compound	space group	case	method	remark	surface energy [J/m²]	measured
ordered Hf0.5Zr0.5N(110) surface	P4/mmm, no. 123	9.1 Å thick	PET-OMAD-S (machine-learned potential)	-	1.4	-
TiSi (titanium monosilicide)	Cmmm, no. 65	(100)-oriented surface, 9.1 Å thick	WC	-	1.9	-
L12 AuCu3(111) surface	Pm-3m, no. 221	4.3 Å thick	PBEsol	-	1.4	-
Rh1 Ti1(11-20) surface	P-6m2, no. 187	8.6 Å thick	PBE	doubtful: it includes the strain energy of another functional's geometry	1.7	-
Au1 Pt1(110) surface	P4/mmm, no. 123	7.9 Å thick	AM05	doubtful: it includes the strain energy of another functional's geometry	1.6	-
FeTi2S4	C2/m	(001) surface, 10.1 Å film	SevenNet-0 (machine-learned potential)	-	1.3	-
PtGe2 (platinum digermanide)	Pnnm, no. 58	(100)-oriented surface, 5.8 Å thick	PBE	-	1.4	-
Al1 As2 Ga2 P1(11-20) surface	P3m1, no. 156	5.9 Å thick	PET-OMAD-S+D3(BJ) (machine-learned potential)	-	1.1	-
ordered NbAs1.5P0.5(010) surface	Cm, no. 8	5.0 Å thick	r2SCAN+D3(BJ)	-	2.0	-
Bi2 Ca1(001) surface	Cmcm, no. 63	4.5 Å thick	PET-OMat-S (machine-learned potential)	-	0.4	-
theta-aluminium oxide(100) surface	-	11.5 Å thick	PBE+D3(BJ)	doubtful: it includes the strain energy of another functional's geometry	1.0	Al2O3 (phase not stated): mean surface energy = 0.905 J/m² (polycrystal)
Ag1 Cu3 Pt2(010) surface	Amm2, no. 38	7.4 Å thick	EAM (force field)	-	1.9	-
Fe1 Ni1(001) surface	Pmma, no. 51	8.6 Å thick	PET-OMat-S (machine-learned potential)	-	2.1	-
Al2 La1 Pb2(10-11) surface	P-3m1, no. 164	3.6 Å thick	SevenNet-0 (machine-learned potential)	-	0.6	-
rutile germanium oxide(100) surface	-	11.1 Å thick	MACE-MPA-0 (machine-learned potential)	-	0.9	-
Pt1 Se1 Te1(11-20) surface	P3m1, no. 156	5.9 Å thick	r2SCAN	doubtful: it includes the strain energy of another functional's geometry	0.8	-